First-principles data

| Formula | Symmetry | Case | Functional | Remark | Result |
|---|---|---|---|---|---|
| InGaS2 | Pmn21 | neutral In-on-Ga antisite, 32-atom cell, from the pure elements | LDA | doubtful: it includes the strain energy of another functional's geometry | E_f 0.1 eV |
| B4P3N | Pm-3m | - | MACE-MPA-0 (machine-learned potential) | - | Voigt–Reuss–Hill shear modulus 109.6 GPa; VRH Young's modulus 270.9 GPa; highest zone-center phonon frequency of the computed cell 409.4 1/cm |
| RbKSe3 | P1 | Te substituting for Se (site 2 of 4), 1 in 18 | PET-OMat-S (machine-learned potential) | - | ΔE_sub 0.3 eV |
| ordered In0.5Ga0.25Al0.25Sb(11-20) slab | R3m | slab thickness = 4.6 Å | PBE | - | electron affinity 3.8 eV |
| 2H-TaS2 | - | sheet, 1-layer | WC | - | DOS within ~0.2 eV of E_F 0.744 states/eV per atom |
| GeSi2(010) slab | Imm2 | d_slab = 17.7 Å, hydrogen termination | HSE06@PBE | - | calculated smallest valence-to-conduction band gap at the same k-point 1.447 eV |
| TiRuO4 | Cmmm | Ta substituting for Ti, 1 in 4 | HSEsol | - | net spin magnetization integrated over the cell 7 μB; max. atomic spin moment m_s 1.066 μB |
| ordered In0.5Al0.5GaS3 | Cm | - | PBEsol | - | unit-cell parameter a 15.68 Å; b 3.693 Å; cell length c 7.099 Å; density ρ 3.910 g/cc; nearest-neighbor distance averaged over all atoms 2.335 Å; β angle of the conventional unit cell 101.9 deg |